Computed values

DFT-r2SCAN predicts that InGaZnO4 (R3m) with Sb on 6.25% of the In sites (7.7×10²⁰ cm⁻³) (crystal with Ga and Zn in separate layers, periodic array of neutral dopants, at the undoped r2SCAN lattice, no spin-orbit coupling) (remark: not checked against measurements) has a calculated mean energy of the Sb s level in the gap (above the valence band edge) of 1.51 eV, a calculated bottom of the Sb s level in the gap (above the valence band edge) of 1.44 eV, a calculated top of the Sb s level in the gap (above the valence band edge) of 1.55 eV, a filling of the Sb s level in the gap of 100 % and a share on Sb of the Sb s level in the gap of 30 %.
DFT-r2SCAN predicts that InGaZnO4 (space group R3m) doped with 3.1×10²¹ cm⁻³ Sb on 25% of the Zn sites (Ga and Zn on separate crystal planes, periodically arranged neutral dopants, cell fixed to the undoped r2SCAN one, site point group m, spin-orbit interaction omitted) (remark: not checked against measurements; its carriers are neither clearly free nor bound; the valence band edge is ill-defined) has a calculated mean energy of the Sb s level in the gap (above the valence band edge) of 1.27 eV, a calculated bottom of the Sb s level in the gap (above the valence band edge) of 0.790 eV, a calculated top of the Sb s level in the gap (above the valence band edge) of 1.51 eV, a filling of the Sb s level in the gap of 100 % and a share on Sb of the Sb s level in the gap of 30 %.
DFT-r2SCAN predicts that InGaZnO4 (R3m) with Sb on 25% of the In sites (3.1×10²¹ cm⁻³) (crystal with Ga and Zn in separate layers, periodic array of neutral dopants, at the undoped r2SCAN lattice, no spin-orbit coupling) (remark: not checked against measurements) has a calculated mean energy of the Sb s level in the gap (above the valence band edge) of 1.60 eV, a calculated bottom of the Sb s level in the gap (above the valence band edge) of 0.930 eV, a calculated top of the Sb s level in the gap (above the valence band edge) of 1.85 eV, a filling of the Sb s level in the gap of 100 % and a share on Sb of the Sb s level in the gap of 32 %.